First-principles data

* hexagonal Zr3Mo3Ge2Si [P-62m, #189]: PBEsol density of states within about 0.2 eV of the Fermi level 1.046 states/eV per atom, shear modulus (Hill average) 83.06 GPa, Young's modulus (Hill average) 216.3 GPa, elastic constant C11 285.0 GPa, elastic constant C12 133.6 GPa, elastic constant C13 138.9 GPa
* tetragonal NpCo2Si2 (neptunium cobalt silicide) [I4/mmm, #139]: PBEsol+SOC (remark: not the ground state) density of states within about 0.2 eV of the Fermi level 1.570 states/eV per atom, largest spin moment on one atom 2.824 μB, largest orbital moment on one atom, in size 2.836 μB
* LaCoAuGa2 [P4/nmm]: HSEsol calculated band gap 0.00 eV
* hexagonal Cu-Co-Ni compound Cu6CoNi [P-6m2, #187]: PET-OMat-S (machine-learned potential) (remark: without LO-TO splitting) top optical phonon 265 cm-1
* tetragonal Ba2TaGeO6 [P4/mmm, #123]: r2SCAN volume 13.6 Å³/atom
* Bi6O8S [R-3], at 2.5 GPa: PBEsol volume 16.5 Å³/atom
* trigonal Ta2TiSi3C6 [P3m1, #156]: HSEsol volume 11.8 Å³/atom
* tetragonal ordered Si0.5Ge0.5S2 [I-4, #82], -3% biaxial strain in the (100) plane: LDA hole mass (harmonic mean over directions) 1.040 m_e
* NbIrSi [Pnma]: PBEsol elastic Debye temperature 452.5 K
* Ba4Ta2O9 [P63/m], +2.4% uniaxial strain along [1-100], other dimensions held: PBEsol static permittivity 19.5
* tetragonal CaZnSiGeN4 [I-4, #82], +1% biaxial strain in the (001) plane: r2SCAN energy relative to the unstrained cell 0.932 meV/atom, mean in-plane stress, positive in tension 1.241 GPa
* trigonal Hf-Pd-Ni-Al compound Hf2PdNi3Al2 [P3m1, #156]: HSE06 density of states within about 0.2 eV of the Fermi level 0.443 states/eV per atom